DFT results

When CrTl$_3$Na$_3$O$_8$ [R$\bar{3}$m] is calculated with r2SCAN shifted to the HSE06 gap, the refractive index at 589 nm (E ⊥ c) is 2.61 and the refractive index n in the crystallographic c direction at λ = 589 nm is 2.07.

When NpLa$_2$Rb$_3$Se$_6$ [C2/m] is calculated with HSE06 hybrid DFT, the computed lowest direct bandgap is 2.33 eV.